Computed values

ZnLaSi (I4₁md) was studied in r2SCAN meta-GGA, where its lattice constant a equals 4.289 Å, its lattice constant c equals 14.67 Å, its density equals 5.719 g/cm³ and its mean distance to the nearest neighbour equals 2.710 Å.
Within optB86b-vdW, HgGeS (P3m1) (-1.2% biaxial strain in the (0001) plane) is found to have an energy relative to the unstrained cell of 1.350 meV/atom and a mean in-plane stress, positive in tension of -0.699 GPa.
Within PET-OMAD-S (machine-learned potential), Nb2TiSiC4 (P3m1) is found to have a shear modulus (Hill average) of 67.38 GPa, a Young's modulus (Hill average) of 180.4 GPa, an elastic constant C11 of 284.8 GPa, an elastic constant C12 of 131.3 GPa, an elastic constant C13 of 132.0 GPa and an elastic constant C33 of 318.8 GPa.
Within DFT (PBEsol), In₅AlAs₃Bi₃ (P3m1) (-1% uniaxial strain along [11-20]) is found to have a lowest optical phonon at the zone centre (negative if imaginary) of 17.53 cm⁻¹.
Within HSE06 hybrid DFT, Al₄RhNi₂Co (Pmmm) is found to have a volume of 12.0 Å³ per atom.
Within DFT (PBEsol), calcium difluoride (Pnnm) is found to have a lowest optical phonon at the zone centre (negative if imaginary) of 51.12 cm⁻¹.
Ba2MnZn2Sb2O2 (I4/mmm) was studied in PET-OMat-S (machine-learned potential), where its shear modulus (Hill average) equals 27.17 GPa, its Young's modulus (Hill average) equals 69.16 GPa, its elastic constant C11 equals 103.3 GPa, its elastic constant C12 equals 54.87 GPa, its elastic constant C13 equals 31.30 GPa and its elastic constant C33 equals 53.50 GPa.
AlCd₃ScO₆ (R3m) (at 8 GPa) was studied in r2SCAN meta-GGA, where its volume equals 12.6 Å³ per atom.
Within r2SCAN meta-GGA, ZrWN (Imma) is found to have an electron-phonon coupling constant λ of 0.454 and an electrons' mean free path at 300 K of 5.784 nm.
HfSnK₂Se₄ (P2/m) (+3.38% shear strain between [100] and [010]) was studied in r2SCAN meta-GGA, where its energy relative to the unstrained cell equals 3.186 meV/atom and its shear stress equals 1.069 GPa.
Within MACE-MPA-0 (machine-learned potential), CaZn2WAs4 (I-42m) (remark: without LO-TO splitting) is found to have a highest zone-center phonon frequency of 245 cm⁻¹.
Within DFT (PBEsol), La₃Sr₃P₃Te₂Se (Cm) (remark: doubtful) is found to have a mean electron effective mass of 0.36 electron masses.